First-principles data

1. OH-terminated α-cristobalite SiO2(101) with 4.9 single Si-OH groups per nm², band of the Hf-O stretch of O bonded to Hf and Mg (one mode per cell) at the reacting site after the step Mg-O-H* + Hf(NMe2)4 → Mg-O-Hf(NMe2)3* + HNMe2 (earlier: MgCp2 binds at O-H and loses Cp as CpH, then H2O replaces the grafted group's Cp with OH, releasing CpH), in-plane cell area of 1.6 nm²: DFT (PBEsol) (remark: not checked against measurements; the product may have lower forms) IR band intensity per simulation cell (electric field along the surface normal) 290 km/mol
2. β-Si3N4(10-10) with NH2 and NH coverages of 4.5 and 4.5 nm⁻², band of the N-H stretch of NH bonded to two Si (2 modes per cell) at the reacting site after the step N-H* + HfCl4 → N-HfCl3* + HCl, in-plane cell area of 1.3 nm²: DFT (PBEsol) (remark: not checked against measurements; the product may have lower forms; rough, from few k-points) IR band intensity per simulation cell (sum over both field directions parallel to the surface) 70 km/mol
3. amorphous InGaZnO4 surface with 6.9 OH groups per nm², band of the O-H stretch of OH bonded to two Zn (one mode per cell) at the reacting site before the step O-H* + TiCl4 → O-TiCl3* + HCl, in-plane cell area of 1.2 nm²: DFT (PBEsol) (remark: not checked against measurements; one small patch, and a learned potential made the glass) IR band intensity per simulation cell (electric field along the surface normal) 15 km/mol
4. otherwise H-saturated Si(110) surface, band of the bend of SiH bonded to three Si (the lower in wavenumber of 2 such; 2 modes per cell) at the reacting site after the step Ge2H6(g) → GeH3* + GeH3* (at two bonded surface atoms (bare Ge and bare Ge)), in-plane cell area of 1.3 nm²: DFT (PBEsol) (remark: not checked against measurements; the product may have lower forms; rough, from few k-points) IR band intensity per simulation cell (sum over both field directions parallel to the surface) 470 km/mol